Computed values

crystal & symmetry & system & functional & bulk modulus B$_{0}$ [GPa] \\
\hline
hafnium vanadium oxide (HfV$_{2}$O$_{7}$) & No. 205 & - & r2SCAN+U & 78 \\
zirconium tantalum boride (ZrTa$_{2}$B$_{6}$) & No. 191 & - & DFT (r2SCAN) & 289 \\
lanthanum iron silicide (LaFeSi) & No. 129 & - & DFT-PBEsol & 68 \\
AlCuTeSe & No. 24 & - & r2SCAN+rVV10 & 65 \\
TaVC & P3m1 & - & DFT-PBEsol & 248 \\
yttrium nickel silicide (YNiSi$_{3}$) & No. 65 & - & DFT (r2SCAN) & 128 \\
Zn$_{2}$Li$_{3}$SbO$_{6}$ & No. 12 & - & DFT (r2SCAN) & 115 \\
Ruddlesden-Popper SnBa$_{2}$O$_{4}$ & No. 139 & - & r2SCAN+rVV10 & 115 \\
ThNi2H6 & P6/mmm & - & DFT (r2SCAN) & 129 \\
lithium manganese oxide (LiMnO$_{4}$) & No. 14 & NSP calculation & r2SCAN+rVV10 & 40 \\
cryolite-type InNa$_{3}$F$_{6}$ & - & - & DFT (r2SCAN) & 46 \\
lithium manganese oxide (Li$_{2}$Mn$_{3}$O$_{7}$) & No. 2 & - & DFT (r2SCAN) & 100 \\